Calculated properties

Ir2W2PO9 (Pm, #6), middle pair
functional: vdW-DF3-opt2
remark: doubtful: it includes the strain energy of another functional's geometry
pair binding energy (negative = bound): -0.685 eV

Ge7SbSi16 (Pm, #6), middle pair
functional: GFN1-xTB (tight binding)
pair binding energy (negative = bound): 0.099 eV

Mg2Nb16C9 (Cm, #8), far pair
functional: DFT-HSE06
remark: doubtful: it includes the strain energy of another functional's geometry
pair binding energy (negative = bound): -0.203 eV

AuSi7C8 (Cm, #8), close pair
functional: PET-OMat-S (machine-learned potential)
pair binding energy (negative = bound): -1.180 eV

Pt6NbAl8 (Cm, #8), middle pair
functional: r2SCAN+SOC
remark: doubtful: it includes the strain energy of another functional's geometry
pair binding energy (negative = bound): -0.902 eV

Li6Nb2PO6 (P1, #1), middle pair
functional: DFT-r2SCAN
remark: doubtful
pair binding energy (negative = bound): -0.402 eV

In7FeSe8 (Pm, #6), middle pair
functional: DFT (LDA)
remark: doubtful: it includes the strain energy of another functional's geometry
pair binding energy (negative = bound): -0.157 eV

Nb2Pt2S7Br (Cm), close pair
functional: HSE06+D3(BJ)
remark: doubtful: it includes the strain energy of another functional's geometry
pair binding energy (negative = bound): 1.040 eV